C5FeO5 [No. 15], at p = 8 GPa by mBJ → effective mass of electrons 3.11 m₀
PbCd4Te5 [R3m] by PBEsol → effective mass of electrons 0.14 m₀
SnHgZn2S4 [No. 121], (001) biaxial strain, ε = -2% by HSE06 (remark: doubtful) → effective mass of electrons 0.64 m₀
C28H30O2S2 [No. 2], at p = 1.5 GPa by rVV10 (remark: doubtful: the cell isn't fully relaxed) → effective mass of electrons 1.43 m₀
beta-lutetium pyrosilicate, at p = 4.5 GPa by HSE06 → effective mass of electrons 0.47 m₀
MgHg2ZnTe4 [No. 115], under uniaxial strain of -1% in the [001] direction by r2SCAN+rVV10+SOC → effective mass of electrons 0.06 m₀
TlAuCdS2 [P2/c] by PBEsol → effective mass of electrons 0.34 m₀
CH4N2Se [P-421m], +3% biaxial strain in the (001) plane, other dimensions held by HSE06+D3 (remark: doubtful) → effective mass of electrons 1.86 m₀
KBaBi [P-62m] by r²SCAN → effective mass of electrons 0.13 m₀
C4Si [No. 160], under uniaxial strain of +1.2% in the [0001] direction by PBEsol → effective mass of electrons 0.42 m₀
Ga2Al2PAs3 [No. 156], under uniaxial strain of +1% in the [0001] direction by PBEsol+D3(BJ) → effective mass of electrons 0.31 m₀
C9H5N [No. 2], (001) biaxial strain, ε = -0.75% by AK13 → effective mass of electrons 4.66 m₀
SrAsH [No. 160], (0001) biaxial strain, ε = +1.5% by vdW-DF-cx → effective mass of electrons 0.35 m₀
InGaAl5P7 [R3m], +1% biaxial strain in the (0001) plane by PBEsol → effective mass of electrons 0.34 m₀
Cs2NaNF6 [No. 225], at p = 6 GPa by PBEsol → effective mass of electrons 1.46 m₀
La2Hf2O5Se2 [I4/mmm], -0.75% biaxial strain in the (001) plane by PBEsol → effective mass of electrons 0.54 m₀
M-type lutetium tantalate, (001) biaxial strain, ε = +0.5% by SOGGA11 (remark: doubtful) → effective mass of electrons 1.63 m₀
HgB2GeO6 [No. 148], biaxially strained by -2.25% in the (11-20) plane, cell otherwise fixed by PBEsol → effective mass of electrons 0.49 m₀
LiLa2AgO2Te2 [P-4m2] by r2SCAN+D4 → effective mass of electrons 0.85 m₀
ScY2GaN4 [No. 65], lattice parameters set to ScIn2GaN4 values by HLE16 → effective mass of electrons 0.33 m₀
Ba4AsTe2I [No. 139], lattice parameters set to Ba4SbTe2I values by LAK → effective mass of electrons 0.41 m₀
SrB2S4 [No. 148], (0001) biaxial strain, ε = +3% by PBEsol (remark: doubtful) → effective mass of electrons 1.28 m₀
Ba10N4SeS3 [No. 1] by SCAN → effective mass of electrons 0.39 m₀
C10H4F2O2S [No. 62] by rVV10 → effective mass of electrons 2.42 m₀